DFT results

## trigonal RhCu2 [P-3m1, No. 164]
DFT (r2SCAN) results
states at the Fermi level per eV per atom of its element (Rh 4d): 1.07
states at the Fermi level per eV per atom of its element (Cu 3d): 0.13

## orthorhombic V12MoAu3 [Pmmm, No. 47]
DFT (r2SCAN) results
states at the Fermi level per eV per atom of its element (V 3d): 1.23
states at the Fermi level per eV per atom of its element (Mo 4d): 0.45
states at the Fermi level per eV per atom of its element (Au 5d): 0.24

## monoclinic Rb2TlTeSe [P21/m, No. 11]
r2SCAN+rVV10 results
states at the Fermi level per eV per atom of its element (Tl 6s): 0.15
states at the Fermi level per eV per atom of its element (Tl 6p): 0.062
states at the Fermi level per eV per atom of its element (Te 5s): 0.014
states at the Fermi level per eV per atom of its element (Te 5p): 0.25
states at the Fermi level per eV per atom of its element (Se 4p): 0.10

## rhombohedral CaPdCuAl [R3m, No. 160]
DFT (r2SCAN) results
states at the Fermi level per eV per atom of its element (Ca 3d): 0.30
states at the Fermi level per eV per atom of its element (Pd 4d): 0.19
states at the Fermi level per eV per atom of its element (Cu 3d): 0.10
states at the Fermi level per eV per atom of its element (Al 3p): 0.88